Computed values

an N vacancy near the interface of pseudomorphic Al0.25Ga0.75N on GaN(0001), 6.1 Å into the Al0.25Ga0.75N from interface 1, the Ga face, (0001), of GaN against Al0.25Ga0.75N, at a site bonded to 1 Al + 3 Ga by TASK (remark: one site in one model; shallow levels aren't counted) → charge state with minimum formation energy at the GaN VBM 1 e, stable charge state at the CBM of GaN -1 e
interstitial H near the interface of Al2O3 on GaN(0001), 3.7 Å into the amorphous Al2O3 from interface 1, the Ga face, (0001), of GaN against Al2O3, bonded to 1 O at charge +1, bonded to 1 Al at charge -1 by TASK (remark: one site in one model; shallow levels aren't counted; its depth differs with its charge) → charge state with minimum formation energy at the GaN VBM 1 e, stable charge state at the CBM of GaN -1 e
N3≡Ga• dangling bond near the Al2SiO5/GaN(0001) interface, 0.8 Å inside GaN from interface 1, Al2SiO5/GaN on the (0001) Ga face by HSE06 (remark: one site in one model; shallow levels aren't counted) → charge state with minimum formation energy at the GaN VBM 1 e, stable charge state at the CBM of GaN 0.00 e
near-interface N dangling bond back-bonded to three Ga for Si3N4 on polar GaN faces, 1.0 Å inside GaN from interface 2, Si3N4/GaN on the (000-1) N face by HSE06 (remark: one site in one model; shallow levels aren't counted) → charge state with minimum formation energy at the GaN VBM 0.00 e, stable charge state at the CBM of GaN -1 e
gallium dangling bond back-bonded to three nitrogen atoms near the interface of SiO2 on polar GaN faces, 0.6 Å inside GaN from interface 1, SiO2/GaN on the (0001) Ga face by HISS (remark: one site in one model; shallow levels aren't counted) → charge state with minimum formation energy at the GaN VBM 1 e, stable charge state at the CBM of GaN 0.00 e
an N dangling bond (backed by three Ga) near the interface of HfO2 on GaN(0001), 1.3 Å into the GaN from interface 2, the N face, (000-1), of GaN against HfO2 by r2SCAN (remark: one site in one model; shallow levels aren't counted; the defect moves or rebonds away from this site) → charge state with minimum formation energy at the GaN VBM 1 e, stable charge state at the CBM of GaN -1 e